compound & system & functional & remark & result \\
\hline
clean TiN (100) facet & reaction HexSH → C6H13S* + H* (by S-H scission, with the H going to the surface's N; HexSH = hexanethiol), 1.16 nm² surface unit cell & r2SCAN+rVV10 & - & net Bader charge of the reacting Ti atom at the TS 1.86 e; net Bader charge of the reacting N atom at the TS -1.75 e; net Bader charge of the reacting S atom at the TS -0.42 e; net Bader charge of the reacting H atom at the TS 0.28 e \\
clean C54-TiSi$_2$(001) & reaction Ru(tmm)(CO)3 → Ru(tmm)(CO)2* + CO* (with further changes of bonds; Ru(tmm)(CO)3 = tricarbonyl(trimethylenemethane)ruthenium), 1.57 nm² surface unit cell & r2SCAN+rVV10 & other bonds change too; the slab has a lower form & net Bader charge of the reacting Ti atom at the TS 1.30 e; net Bader charge of the reacting Si atom at the TS 0.29 e; net Bader charge of the reacting Ru atom at the TS 0.33 e; net Bader charge of the reacting C atom at the TS -0.05 e \\